Simulation summary

RuLaBa2O6 [No. 12] by HSE06 hybrid DFT → calculated least direct gap 2.55 eV, calculated band gap with spin-orbit coupling 2.41 eV
GaMgON [No. 29] by HSE06 hybrid DFT → calculated least direct gap 3.44 eV, calculated band gap with spin-orbit coupling 3.43 eV, density 4.39 g/cm³, energy above competing phases 121 meV/atom
alpha-bismuth oxide [No. 14] by HSE06 hybrid DFT → calculated least direct gap 3.51 eV, calculated band gap with spin-orbit coupling 2.98 eV [measured: band gap = 2.8 eV (α, monoclinic); Bi2O3 (β, tetragonal, P-421c): band gap = 2.58 eV]
Zn2SnSiN4 [Pmn21] by HSE06 hybrid DFT → calculated least direct gap 2.54 eV
Zr3Ba4O10 [No. 139] by HSE06 hybrid DFT → calculated least direct gap 4.90 eV, calculated band gap with spin-orbit coupling 4.71 eV, density 6.16 g/cm³, energy above competing phases 0 meV/atom
CuBiO2 [No. 11] by HSE06+D3 → calculated least direct gap 2.39 eV, calculated band gap with spin-orbit coupling 1.84 eV, density 8.13 g/cm³, energy above competing phases 84 meV/atom
β-Ga2O3 [C2/m] by HSE06 hybrid DFT → calculated least direct gap 4.17 eV, density 5.91 g/cm³, energy above competing phases -315 meV/atom [measured: smallest direct gap = 4.76 eV (β, monoclinic), density = 5.88 g/cm³ (β, X-ray density)]
TlTeI3 [P1] by HSE06 hybrid DFT → calculated least direct gap 2.23 eV, calculated band gap with spin-orbit coupling 1.92 eV
Ba2Sr5B4S13 [C2/c] by HSE06 hybrid DFT → calculated least direct gap 3.55 eV, density 3.38 g/cm³, energy above competing phases 9 meV/atom
TlRbO2 [No. 166] by HSE06 hybrid DFT → calculated least direct gap 2.17 eV
delafossite cuprous ferrite [No. 166] by r2SCANh → calculated least direct gap 1.70 eV, density 5.56 g/cm³, energy above competing phases 16 meV/atom [measured: density = 5.41 g/cm³ (delafossite)]
SnGe3O8 [Immm] by r2SCANh → calculated least direct gap 3.21 eV, calculated band gap with spin-orbit coupling 3.21 eV, density 6.50 g/cm³, energy above competing phases 44 meV/atom